Computed values

| crystal | space group | method | result |
|---|---|---|---|
| InAl3AsSb3 | Pm | PET-MAD-S 1.6 (machine-learned potential) | incompressibility 52 GPa |
| Cs4Mg2Cd2AsP3 | Fmm2 | HSE | calculated band gap 1.46 eV |